| Compound | Case | Method | Lowest Hg–O(carboxyl) Wiberg bond index | Largest Wiberg bond index between Hg and a carboxyl O of the ligand | Minimum Hg–water Wiberg bond order | Maximum Hg–OH₂ Wiberg bond index |
|---|---|---|---|---|---|---|
| uncharged aqueous species [Hg(C2O4)(H2O)3] | distorted square pyramidal, singlet, ligand bound by 2 carboxyl O; ligand, in any protonation state: oxalate | ωB97M-V/SMD//B3LYP-D4 with no outer waters | 0.18 | 0.19 | 0.11 | 0.13 |